Computed values

Task: estimate the r2SCAN ΔSCF on r2SCAN+rVV10 geometries result for a Cl atom (in Cl3HHfLaO2; bonded to Hf; one of 2 alike) of the adsorbed product of the step La-O-H* + HfCl4 → La-O-HfCl3* + HCl (earlier: LaCp3 binds at O-H and loses Cp as CpH, then H2O replaces the grafted group's Cp with OH, releasing CpH (twice)) on α-cristobalite SiO2(101) with 4.9 single silanols per nm² (coverage 0.61 per nm²) (remark: not checked against measurements; the product may have lower forms).
Answer: Cl 2p3/2 core-level shift with respect to Hf-bound Cl in gaseous HfCl4 -1.59 eV, initial-state contribution to the Cl 2p3/2 core-level shift relative to Cl bonded to Hf in gas-phase HfCl4 -1.01 eV and screening contribution to the Cl 2p3/2 binding energy shift with respect to Cl bound to Hf in gaseous HfCl4 -0.58 eV